DFT results

At the RPBE level, diffusion of Fe along the Cu(111)–β-Si$_3$N$_4$(0001) coincidence boundary (9:1 lattice match, 0° rotation, strains of -0.3% and -0.3% in Si$_3$N$_4$) (remark: the same calculation in r2SCAN missed its lab check; an idealized interface) shows an energy penalty for substitutional occupancy by Fe relative to its most stable state there of 0.00 eV, a relative energy of the substitutional Fe–vacancy pair on Cu sites, referenced to the most stable Fe state there of 0.56 eV and an energy of interstitial or interstitialcy Fe above the most favourable Fe configuration there of 0.29 eV.